We ran LAK on r2SCAN geometries on an In atom (bonded to 5 O and 1 H; to 6 O without the defect; 1.92 Å from the defect) at an O vacancy holding two H (charge 0; as two H on metals; the missing O was bonded to 2 In and 1 Zn; nearest metals In at 2.0 Å, In at 2.1 Å, Zn at 2.2 Å, Ga at 2.9 Å and Zn at 3.3 Å) in amorphous InGaZnO4 (cooled at 3 K/ps) (remark: such values missed their lab check, which had only other elements; a learned potential made the glass) and found that its ¹¹⁵In nuclear quadrupole coupling constant (C_Q) is 227 MHz.
When an In atom (bonded to 5 O; 3.63 Å from the defect) at an O vacancy (charge 0; the missing O was bonded to 3 In; nearest metals In at 1.8 Å, In at 2.3 Å, In at 2.3 Å, In at 3.1 Å and In at 3.6 Å) in non-crystalline In–Ga–Zn oxide with [In]:[Ga]:[Zn] = 10:1:1 is calculated with r2SCAN meta-GGA (remark: such values missed their lab check, which had only other elements; a learned potential made the glass; it may ionize in a larger cell), the ¹¹⁵In nuclear quadrupole coupling constant (C_Q) is -125 MHz and the η (EFG) is 0.37.
We ran r2SCAN meta-GGA on an In atom (bonded to 5 O; 3.21 Å from the defect) at interstitial H (charge -1; as a hydroxyl; nearest metals In at 2.6 Å, In at 2.6 Å, In at 3.2 Å, Ga at 3.3 Å and Zn at 3.7 Å) in non-crystalline In–Ga–Zn oxide with [In]:[Ga]:[Zn] = 3:1:1 (remark: such values missed their lab check, which had only other elements; a learned potential made the glass; metals trap two of the electrons, and in HSE06 such forms are almost never as stable as charge +1) and found that its ¹¹⁵In nuclear quadrupole coupling constant (C_Q) is 331 MHz and its η (EFG) is 0.20.
We ran r2SCAN meta-GGA on an In atom (bonded to 5 O and 1 H; to 6 O without the defect; 2.14 Å from the defect) at an O vacancy holding one H (charge +1; as H on metal; the missing O was bonded to 4 In; nearest metals In at 2.1 Å, In at 2.3 Å, In at 2.3 Å, In at 2.5 Å and Ga at 3.5 Å) in amorphous In-Ga-Zn oxide (In:Ga:Zn = 3:1:2) (remark: such values missed their lab check, which had only other elements; a learned potential made the glass) and found that its ¹¹⁵In nuclear quadrupole coupling constant (C_Q) is -97 MHz and its η (EFG) is 0.60.
When an In atom (bonded to 5 O; 3.37 Å from the defect) at an O vacancy (charge +2; the missing O was bonded to 3 In and 1 Ga; nearest metals In at 2.0 Å, In at 2.4 Å, In at 2.7 Å, Ga at 2.9 Å and In at 3.2 Å) in non-crystalline In–Ga–Zn oxide with [In]:[Ga]:[Zn] = 4:2:3 is calculated with LAK on r2SCAN geometries (remark: such values missed their lab check, which had only other elements; a learned potential made the glass), the ¹¹⁵In nuclear quadrupole coupling constant (C_Q) is -252 MHz.
We ran r2SCAN meta-GGA on an In atom (bonded to 5 O at 2.09 to 2.41 Å) in am-In2O3 (defect-free, quenched sample 2) (remark: such values missed their lab check, which had only other elements; a learned potential made the glass; the sign means little, as η is near 1) and found that its ¹¹⁵In nuclear quadrupole coupling constant (C_Q) is 158 MHz and its η (EFG) is 0.92.
We ran r2SCAN meta-GGA on an In atom (bonded to 6 O at 2.11 to 2.30 Å) in non-crystalline In–Ga–Zn oxide with [In]:[Ga]:[Zn] = 2:1:1 (defect-free, quenched sample 4) (remark: such values missed their lab check, which had only other elements; a learned potential made the glass) and found that its ¹¹⁵In nuclear quadrupole coupling constant (C_Q) is 168 MHz and its η (EFG) is 0.78.
When an In atom (bonded to 6 O; 2.51 Å from the defect) at interstitial H (charge +1; as a hydroxyl; nearest metals In at 2.5 Å, In at 2.7 Å, In at 2.7 Å, In at 2.9 Å and In at 3.2 Å) in amorphous In-Ga-O with In:Ga = 3:1 is calculated with r2SCAN meta-GGA (remark: such values missed their lab check, which had only other elements; a learned potential made the glass), the ¹¹⁵In nuclear quadrupole coupling constant (C_Q) is 147 MHz and the η (EFG) is 0.78.